First-principles data

V5Al4(110) [I4/mmm] (thickness t = 18.4 Å) was studied in LDA, where its WF equals 4.47 eV.